At the r²SCAN level, interstitial H at the metastable form of the coincidence interface of Si-terminated NiSi2(111) with N-terminated TiN(111) (areal solute density 1/0.88 nm⁻², commensurate 7:12 surface cells, θ = 10.9°, ε(TiN) = -2.8%, -2.8%) (remark: not checked against measurements; an idealized interface, with no sites tried inside the TiN; the clean interface may be only metastable; the fracture surfaces are metastable; the conductor would break within itself first) shows an interstitial-solute segregation energy to the NiSi<sub>2</sub> fracture surface from bulk NiSi<sub>2</sub> (negative for favorable segregation) of -2.51 eV.